Simulation summary

Within HSE06 on r2SCAN geometries, an In atom (with a share of the trapped electrons; neighbours O at 2.08, 2.15 and 2.16 Å; nearest metal Zn at 2.74 Å; 1.78 Å from the defect) at an O vacancy with one H 4.2 Å away (charge -1; as H on metal; the missing O was bonded to 1 In and 2 Ga; the metals nearest to the vacant site are Zn at 1.7 Å, In at 1.8 Å, In at 2.3 Å, In at 2.4 Å and Ga at 3.5 Å) in a-InGaZnO (In:Ga:Zn = 4:1:1) (remark: such values missed their lab check, which had only other elements; a learned potential made the glass; metals trap two of the electrons, and in HSE06 such forms are almost never as stable as charge +1) is found to have a quadrupole coupling C_Q of ¹¹⁵In of -323 MHz and a field-gradient asymmetry η of 0.54.

Within HSE06 on r2SCAN geometries, an In atom (bonded to 6 O; to 5 O without the defect; 2.85 Å from the defect) at interstitial H (charge -1; as a hydroxyl; nearest metals In at 2.6 Å, Zn at 2.8 Å, In at 2.8 Å, In at 2.9 Å and In at 3.0 Å) in a-InGaZnO (In:Ga:Zn = 3:1:1) (remark: such values missed their lab check, which had only other elements; a learned potential made the glass; it may ionize in a larger cell; metals trap two of the electrons, and in HSE06 such forms are almost never as stable as charge +1; includes a lasting rearrangement of the glass) is found to have a quadrupole coupling C_Q of ¹¹⁵In of -242 MHz.

Within r2SCAN, an In atom (bonded to 5 O; 3.54 Å from the defect) at an O vacancy (charge 0; the missing O was bonded to 1 In, 1 Ga and 1 Zn; nearest metals Ga at 1.7 Å, Zn at 1.9 Å, In at 2.4 Å, Zn at 3.0 Å and Zn at 3.5 Å) in amorphous In-Ga-Zn oxide (In:Ga:Zn = 4:2:3) (remark: such values missed their lab check, which had only other elements; a learned potential made the glass) is found to have a quadrupole coupling C_Q of ¹¹⁵In of -162 MHz and a field-gradient asymmetry η of 0.62.

Within LAK on r2SCAN geometries, an In atom (bonded to 6 O; to 5 O without the defect; 2.49 Å from the defect) at an O vacancy (charge +2; the missing O was bonded to 1 In and 2 Ga; nearest metals Ga at 2.1 Å, Ga at 2.4 Å, In at 2.5 Å, Ga at 3.6 Å and Ga at 3.6 Å) in a-In-Ga-O (cation ratio In:Ga = 1:5) (remark: such values missed their lab check, which had only other elements; a learned potential made the glass; includes a lasting rearrangement of the glass) is found to have a quadrupole coupling C_Q of ¹¹⁵In of -272 MHz.

An In atom (bonded to 5 O; 3.95 Å from the defect) at an O vacancy holding one H (charge -1; as H on metal; the missing O was bonded to 2 In and 2 Ga; nearest metals In at 1.6 Å, In at 2.0 Å, Ga at 2.2 Å, Ga at 3.0 Å and Ga at 3.3 Å) in a-In-Ga-O (cation ratio In:Ga = 2:1) was studied in LAK on r2SCAN geometries (remark: such values missed their lab check, which had only other elements; a learned potential made the glass; it may ionize in a larger cell; metals trap two of the electrons, and in HSE06 such forms are almost never as stable as charge +1; includes a lasting rearrangement of the glass), where its quadrupole coupling C_Q of ¹¹⁵In equals -399 MHz.

Within r2SCAN with semicore states, an In atom (bonded to 5 O at 2.07 to 2.23 Å) in a-In-Zn-O (cation ratio In:Zn = 2:1) (defect-free, quenched sample 6) (remark: such values missed their lab check, which had only other elements; a learned potential made the glass) is found to have a quadrupole coupling C_Q of ¹¹⁵In of -218 MHz.

Within r2SCAN, an In atom (bonded to 6 O; 3.96 Å from the defect) at an O vacancy holding one H (charge -1; as H on metal; the missing O was bonded to 3 In; nearest metals In at 1.7 Å, In at 2.0 Å, In at 2.3 Å, In at 2.9 Å and Zn at 3.4 Å) in a-In-Zn-O (cation ratio In:Zn = 5:1) (remark: such values missed their lab check, which had only other elements; a learned potential made the glass; the structure isn't a minimum in HSE06; it may ionize in a larger cell; metals trap two of the electrons, and in HSE06 such forms are almost never as stable as charge +1) is found to have a quadrupole coupling C_Q of ¹¹⁵In of -231 MHz and a field-gradient asymmetry η of 0.08.

Within r2SCAN, an In atom (neighbours O at 2.03, 2.03 and 2.10 Å; H at 1.73 Å; nearest metal Zn at 3.25 Å; 1.73 Å from the defect) at an O vacancy holding one H (charge +1; as H on metal; the missing O was bonded to 2 In and 2 Zn; nearest metals Zn at 2.0 Å, In at 2.1 Å, In at 2.1 Å, Ga at 3.7 Å and Ga at 3.7 Å) in a-InGaZnO (In:Ga:Zn = 5:1:6) (remark: such values missed their lab check, which had only other elements; a learned potential made the glass; includes a lasting rearrangement of the glass) is found to have a quadrupole coupling C_Q of ¹¹⁵In of -272 MHz and a field-gradient asymmetry η of 0.79.